Calculations on hydrogen interstitial defect in a-In-Zn-O, In/Zn = 5/1 (Fermi level at the conduction band edge, relative to ½H2) with DFT-HSE06 (remark: a learned potential made the glass; the activation energy is too high, to judge by measurements; some of HISS's saddles weren't converged) yield a spread (σ) between samples of the lowest formation energy plus long-range migration barrier, charge +1 of 0.08 eV.
With DD-PBE0, we obtain for hydrogen interstitial defect in a-In-W-O, In/W = 5/1 (Fermi level at the conduction band edge, relative to ½H2) (remark: a learned potential made the glass; the activation energy is too high, to judge by measurements on In-Ga-Zn oxides) a spread (σ) between samples of the lowest formation energy plus long-range migration barrier, charge +1 of 0.12 eV.
Calculations on H_i in a-In-Ga-Zn-O (In:Ga:Zn = 3:1:2) (Fermi level at the conduction band edge, relative to ½H2) with DD-PBE0 (remark: a learned potential made the glass; the activation energy is too high, to judge by measurements) yield a spread (σ) between samples of the lowest formation energy plus long-range migration barrier, charge +1 of 0.13 eV.
With DFT-r2SCAN, we obtain for interstitial H in amorphous In-Ga-Mg oxide (In:Ga:Mg = 1:1:1) (Fermi level at the conduction band minimum, against ½H2) (remark: a learned potential made the glass; the activation energy is too high, to judge by measurements on In-Ga-Zn oxides) a spread (σ) between samples of the lowest formation energy plus long-range migration barrier, charge +1 of 0.10 eV.